{"compound": "ZrPdAu4", "space_group": "C2/m, monoclinic", "method": "r2SCAN", "mean atomic volume [Å3/atom]": 17.4}
{"compound": "Zn2NCl", "space_group": "I-42d, tetragonal", "method": "r2SCAN", "mean atomic volume [Å3/atom]": 16.4}
{"compound": "Fe5Pt4", "space_group": "I4/mmm, tetragonal", "method": "r2SCAN", "mean atomic volume [Å3/atom]": 13.8}
{"compound": "CaMg2FeH8", "space_group": "P-3m1, trigonal", "method": "r2SCAN", "mean atomic volume [Å3/atom]": 8.7}
{"compound": "La2Mg15In2", "space_group": "R-3m, rhombohedral", "method": "r2SCAN", "mean atomic volume [Å3/atom]": 24.5}
{"compound": "SrCa3N2I2", "space_group": "P3m1, trigonal", "method": "r2SCAN", "mean atomic volume [Å3/atom]": 23.8}
{"compound": "Ba3In2O4S2", "space_group": "I4/mmm, tetragonal", "method": "r2SCAN", "mean atomic volume [Å3/atom]": 20.1}
{"compound": "KCu2F5", "space_group": "C2/c", "method": "r2SCAN", "mean atomic volume [Å3/atom]": 14.0}
{"compound": "NaLiFe2P2", "space_group": "P4mm, tetragonal", "method": "r2SCAN", "mean atomic volume [Å3/atom]": 15.9}
{"compound": "KAl2Br8", "space_group": "P-1, triclinic", "method": "r2SCAN+rVV10", "mean atomic volume [Å3/atom]": 33.9}
{"compound": "Rb3Pd2O6", "space_group": "R-3, rhombohedral", "method": "r2SCAN", "mean atomic volume [Å3/atom]": 17.8}
{"compound": "Na3La2NpTe6", "space_group": "C2/m, monoclinic", "method": "r2SCAN+rVV10", "mean atomic volume [Å3/atom]": 33.7}